Simulation summary

* adsorbed cyclo[C(CH3)CH(Si)CHCHCH] on ScSi(010) with Sc/Si termination (lattice axes ordered c < a < b): r2SCAN+rVV10//rev-vdW-DF2 (remark: the same calculation in rev-vdW-DF2 missed its lab check; some starts fell apart, so it may be short-lived) E_f [CH4(g)/SiH4(g)/H2(g) reference] 6.00 eV
* adsorbed cyclo[C(CH3)(NCH3)N(CH3)Si] on Ni–Si-terminated NiSi(010) (lattice setting b < a < c): rev-vdW-DF2 (remark: this method missed its lab check; a bond is so stretched that an adsorbate may be little more than its pieces; some starts fell apart, so it may be short-lived) formation energy referenced to gas-phase CH4, NH3, SiH4 and H2 2.82 eV
* C2H5 adsorbed on Ru(0001) precovered with 0.6 cymene per nm², 1.59 nm² cell, cymene: p-cymene: optB88-vdW//rev-vdW-DF2 (remark: the same calculation in rev-vdW-DF2 missed its lab check on clean surfaces) reaction energy of formation from gaseous CH4 and gaseous H2 0.89 eV
* Hf(CH3)(NH3)Cp2 adsorbed on Hf/N-terminated HfN(100): rev-vdW-DF2 (remark: this method missed its lab check) formation energy taking Hf(s), CH4(g), NH3(g) and H2(g) as the reference states 9.33 eV
* CH3CC adsorbate on NiAl(100), Al-terminated: RPBE//rev-vdW-DF2 (remark: the same calculation in rev-vdW-DF2 missed its lab check) reaction energy of formation from gaseous CH4 and gaseous H2 3.76 eV
* near-interface V_P at the Al2O3/InP(001) interface, In-terminated, 1.9 Å into the InP from interface 2, the lower cation-terminated (001) face of InP against Al2O3, at a site bonded to 4 In, Fermi level at the VBM of InP, against black P: hybrid DFT (HSE06) (remark: one site in one model; includes a wider rearrangement of the stack; not checked against measurements) defect formation energy in charge state 0 1.86 eV
* Al(CH3)* on Al/Co-terminated CoAl(110) with 7.7 Al(CH3)/nm² preadsorbed, 0.91 nm² cell: optB88-vdW//rev-vdW-DF2 (remark: the same calculation in rev-vdW-DF2 missed its lab check on clean surfaces) formation energy referenced to solid Al and gas-phase CH4 and H2 -0.08 eV, coverage-induced change in adsorption energy from the clean surface (positive if weaker) 0.93 eV
* Ta_ad on the Al-terminated Al3Ta(110) slab already carrying 8.6 F adatoms per nm², 1.4 nm² cell: RPBE//rev-vdW-DF2 (remark: the same calculation in rev-vdW-DF2 missed its lab check on clean surfaces; the surface itself rearranges) formation energy against Ta(s) 1.82 eV, coverage-induced change in adsorption energy from the clean surface (positive if weaker) -0.20 eV
* cyclo[C(CH3)(CHC(CH3)(O))OSi] adsorbed on Rh(100): RPBE//rev-vdW-DF2 (remark: the same calculation in rev-vdW-DF2 missed its lab check) formation energy referenced to gas-phase CH4, H2O, SiH4 and H2 4.06 eV
* a Ga vacancy near the interface of pseudomorphic Al0.25Ga0.75N on GaN(0001), 1.6 Å into the Al0.25Ga0.75N from interface 1, the Ga face, (0001), of GaN against Al0.25Ga0.75N, at a site bonded to 4 N, Fermi level at the VBM of GaN, against α-Ga: hybrid DFT (HSE06) (remark: one site in one model; the defect moves or rebonds away from this site; a hybrid's energy for a metal is a doubtful reference; not checked against measurements) defect formation energy in charge state +4 5.29 eV, defect formation energy in charge state +3 5.28 eV, defect formation energy in charge state +2 6.28 eV
* CHCCH adsorbed on Ir(100): RPBE//rev-vdW-DF2 (remark: the same calculation in rev-vdW-DF2 missed its lab check) reaction energy of formation from gaseous CH4 and gaseous H2 3.69 eV
* Ni(Me-amd) adsorbed on Al-terminated Ni2Al3(10-11), Me-amd: N,N'-dimethylacetamidinate: optB88-vdW//rev-vdW-DF2 (remark: the same calculation in rev-vdW-DF2 missed its lab check) formation energy taking Ni(s), CH4(g), NH3(g) and H2(g) as the reference states 1.79 eV
* BH2 adsorbed on the Mo(110) surface with 2.3 preadsorbed acetylacetonate ligands per nm², 1.75 nm² cell, acac: acetylacetonate: RPBE//rev-vdW-DF2 (remark: the same calculation in rev-vdW-DF2 missed its lab check on clean surfaces; the layer rearranges into a higher form than its reference, and a lower one may exist; the layer has a lower arrangement that the search missed) reaction energy of formation from gaseous BH3 and gaseous H2 -1.66 eV
* interstitial C near the interface of Si4O5N2 on Si(001), 0.7 Å into the Si from interface 2, bonded to 1 H + 3 Si at charge +2, bonded to 3 Si at charge -2, Fermi level at the VBM of Si, against graphite: hybrid DFT (HSE06) (remark: one site in one model; includes a wider rearrangement of the stack; its rebonding leaves an atom further out short of a bond; not checked against measurements) defect formation energy in charge state -1 3.45 eV
* O-site F dopant in amorphous InGaZnO (In/Ga/Zn = 10/1/1), mean over sites, Fermi level at the conduction band minimum, against ½F2 and ½O2: HISS (remark: a learned potential made the glass; not checked against measurements; some sites trap no further electrons) formation energy in charge state +1 -1.16 eV
* atomic O adsorbed on Si/Ti-terminated C54-TiSi2(131) (axes a < b < c): optB88-vdW//rev-vdW-DF2 (remark: the same calculation in rev-vdW-DF2 missed its lab check) reaction energy of formation from gaseous H2O and gaseous H2 -2.02 eV
* interstitial chlorine in amorphous indium gallium zinc oxide (In:Ga:Zn = 1:1:4), at a site where it rests at charge -1 as a chloride ion, with Cl bonded to Zn at 2.32 Å, Zn at 2.67 Å, Fermi level at the conduction band minimum, against ½Cl2: DD-PBE0 (remark: a learned potential made the glass; not checked against measurements; one site in one model) formation energy in charge state -1 -1.81 eV
* fluorine interstitial (F_i) in amorphous In-Zn oxide with In:Zn = 5:1, at a site where it rests at charge -1 as a fluoride ion, with F bonded to In at 2.16 Å, In at 2.24 Å, In at 2.27 Å, Fermi level at the conduction band minimum, against ½F2: HISS (remark: a learned potential made the glass; not checked against measurements; one site in one model; includes a lasting rearrangement of the glass) formation energy in charge state -1 -3.55 eV
* interstitial H atom in the vicinity of the a-La2O3/a-HfO2 interface, 0.7 Å into the amorphous La2O3 from interface 1, bonded to 1 O at charge +1, bonded to 1 Hf + 2 La at charge -1, Fermi level at the VBM of amorphous La2O3, against H2 molecules: hybrid DFT (HSE06) (remark: one site in one model; not converged with the cell's size; not checked against measurements) defect formation energy in charge state -1 3.39 eV
* atomic H adsorbed on Co/Si-terminated CoSi(100) precovered with 2.6 acac per nm², 1.56 nm² cell, acac: acetylacetonate: optB88-vdW//rev-vdW-DF2 (remark: the same calculation in rev-vdW-DF2 missed its lab check on clean surfaces) ΔE_form, H2(g) reference -0.10 eV
* adsorbed Cu(C2H5) on the Al/Cu-terminated (001) facet of the η2 phase of CuAl (lattice parameters a > c > b): RPBE//rev-vdW-DF2 (remark: the same calculation in rev-vdW-DF2 missed its lab check) formation energy referenced to solid Cu and gas-phase CH4 and H2 1.67 eV
* F on O's site in amorphous Ga-Zn oxide (Ga:Zn = 5:1), at an O site originally bonded to Ga at 1.84 Å, Ga at 1.88 Å, Ga at 1.90 Å, Fermi level at the conduction band minimum, against ½F2 and ½O2: HISS (remark: a learned potential made the glass; not checked against measurements; one site in one model; includes a lasting rearrangement of the glass) formation energy in charge state -1 0.04 eV
* O interstitial in amorphous InGaZnO4, at a site where it rests at charge 0 as a peroxide ion, with O bonded to Ga at 1.94 Å, Ga at 2.32 Å, and O bonded to Ga at 1.89 Å, Zn at 2.27 Å, Zn at 2.36 Å, Fermi level at the conduction band minimum, against ½O2: HSE06 (relaxed in HSE06) (remark: a learned potential made the glass; not checked against measurements, and a related check on crystals missed; one site in one model) formation energy in charge state -2 -1.30 eV
* Al(Me-amd)Cl adsorbed on Al/Ru-terminated RuAl(110), Me-amd: N,N'-dimethylacetamidinate: r2SCAN+rVV10//rev-vdW-DF2 (remark: the same calculation in rev-vdW-DF2 missed its lab check; the slab's lower magnetic state isn't used) E_f [Al(s)/CH4(g)/NH3(g)/HCl(g)/H2(g) references] 0.46 eV